Simulation summary

Task: estimate the r2SCAN result for HfZr4C4 (C2/m, #12).
Answer: magnetic moment 0.00 μB per atom

Task: estimate the r2SCAN+D4 result for Bi2OSe2 (P4/nmm).
Answer: magnetic moment 0.00 μB per atom